Task: estimate the optB88-vdW//rev-vdW-DF2 result for the reaction HCO* → CH* + O* on Mo(321) (remark: the same calculation in rev-vdW-DF2 missed its lab check).
Answer: ETS − EIS, with the adsorbed reactant as initial state 0.21 eV

Task: estimate the HSE result for the vacancy–vacancy complex (V_In–V_O) in IGZO [P2/m, monoclinic] (Ga and Zn ordered in rows, charge 0, spin 1/2, on the In site with 6 O at a mean 2.19 Å and the O site with 3 In and 1 Zn at a mean 2.12 Å, about Cs symmetry, nucleus: In with 6 O at 2.12 to 2.28 Å, 3.99 Å from the atom with the most spin, mean of 2 alike).
Answer: NQCC of ¹¹⁵In -137 MHz, nuclear quadrupole coupling asymmetry η 0.62 and N↑ − N↓ in the atom's Voronoi cell 0.000 electrons

Task: estimate the PBE0-D3(BJ) result for gaseous LaCp3.
Answer: dipole moment of the molecule, μ 0.01 D, HOMO energy level -5.94 eV, calculated HOMO/LUMO gap, ΔEH-L 4.54 eV, zero-point energy (ZPE) 657.5 kJ/mol, standard absolute molar entropy, 298 K 501 J/(mol K) and wavenumber of the strongest IR-active mode in the harmonic approximation 783 cm^-1

Q: What does optB88-vdW//rev-vdW-DF2 give for splitting of RhCl(CO)2* into RhCl(CO)* and CO* on the (111) face of rhodium with preadsorbed chlorine at 3.0 × 10¹⁴ cm⁻² (supercell area of 1.01 nm²) (remark: the same calculation in rev-vdW-DF2 missed its lab check on clean surfaces' barriers)?
A: The ETS − EIS, with the adsorbed reactant as initial state is 0.12 eV, the reverse activation energy relative to the separately adsorbed products is 0.60 eV, the transition-state energy relative to the gas-phase reactant is -3.32 eV and the TS energy shift, covered minus clean surface, gas-referenced is -0.06 eV.

Q: What does ωB97X-D3(BJ) give for gaseous SnMeI2⁺ (singlet, cation of: diiodo(methyl)tin)?
A: The zero-point vibrational energy (ZPVE) is 1.031 eV, the ω_min (harmonic) is 55 cm^-1 and the highest harmonic frequency is 3208 cm^-1.

Task: estimate the r²SCAN+rVV10 result for pseudomorphic Os/Al(110) (remark: this method missed its lab check on wetting; the first layer mixes with or tears the substrate; includes a change of the substrate itself).
Answer: wetting energy per atom for monolayer 1 (relative to unstrained bulk metal, negative if wetting is favorable) -0.14 eV, change in surface energy on adding the first monolayer, relative to the bulk metal -0.20 J m⁻² and mean adatom binding energy in the first ML, gas-phase atom reference (positive = bound) 8.70 eV

Task: estimate the PBEsol on rescaled r²SCAN geometries result for a freestanding [001]-oriented nanowire, 0.83 nm in diameter, of copper dialuminide [I4/mcm, tetragonal] (18-atom Al12Cu6 repeat unit, axial transport at 300 K) (remark: not checked against measurements).
Answer: ballistic quantum conductance at ΔEF = -0.2 eV 3.94 G₀, ballistic quantum conductance at ΔEF = -0.1 eV 4.31 G₀, ballistic quantum conductance at ΔEF = +0.1 eV 2.11 G₀ and ballistic quantum conductance at ΔEF = +0.2 eV 2.10 G₀

Task: estimate the PW6B95-D3(BJ)//ωB97X-D3(BJ) result for the gas-phase reaction Si(OCH3)3(CH2CH2CH3) + cyclo[NHSiH2NHSiH2] → Si(OCH3)2(CH2CH2CH3)(cyclo[NSiH2NHSiH2]) + CH3OH (second reactant: a molecular model of a silazane ring of two Si; surface modeled: silicon nitride) (remark: not checked against measurements; a structure keeps a stray imaginary mode).
Answer: ΔrH(298 K) 13.9 kJ/mol